Simulation summary

Formula, Space group, Method, Result
Ba2 O6 Re1 Ti1, P4/mmm, r²SCAN+U, ρ_calc 7.75 g cm⁻³; decomposition energy (negative if stable) 5 meV/atom
Fe9 Si4 Ti3, Cmmm, r²SCAN, ρ_calc 7.09 g cm⁻³; energy of cohesion 5.08 eV/atom; electronic DOS g(EF) 0.18 per eV per atom
Cr1 Fe3 O6, C2/m, r²SCAN+U, ρ_calc 4.79 g cm⁻³; decomposition energy (negative if stable) 47 meV/atom
tetragonal PbVO3, -, r²SCAN+U+rVV10, ρ_calc 7.69 g cm⁻³; decomposition energy (negative if stable) 0 meV/atom
B2 Mn2 Th1, I4/mmm, r²SCAN, ρ_calc 8.83 g cm⁻³; decomposition energy (negative if stable) 75 meV/atom; energy of cohesion 5.26 eV/atom; electronic DOS g(EF) 0.73 per eV per atom
Cu1 F6 Tl3, C2/m, r²SCAN, ρ_calc 7.63 g cm⁻³; decomposition energy (negative if stable) 54 meV/atom; energy of cohesion 3.43 eV/atom
Cl2 O4 S2, P1, rev-vdW-DF2, ρ_calc 2.07 g cm⁻³; decomposition energy (negative if stable) 36 meV/atom
Au2 Cs2 Pt1, I4/mmm, r²SCAN, ρ_calc 7.59 g cm⁻³; decomposition energy (negative if stable) 409 meV/atom; energy of cohesion 2.69 eV/atom